Simulation summary

Ti3Ir3SiGe2 (P-62m) by MS-PBEl (remark: doubtful: it includes the strain energy of another functional's geometry) => enthalpy of mixing ΔH_mix from the P-62m end members TiIrGe and TiIrSi -24.95 meV/atom
monoclinic ZrSnSe4 (P2/m), 2D form, 2 monolayers by r²SCAN+D3(BJ) => DOS within ~0.2 eV of E_F 0.165 states/eV per atom
orthorhombic CaMgC3 (Pmn21) by Hartree-Fock (remark: doubtful: the cell and its end members may not have kept one structure) => enthalpy of mixing ΔH_mix from the Pnnm end members Mg2C3 and Ca2C3 46.79 meV/atom
Cu2CdSiS4 (Pmn21), Hf substituting for Cu, 1 in 8 by r²SCAN+rVV10 (remark: doubtful: it includes the strain energy of another functional's geometry) => ΔE_sub 1.74 eV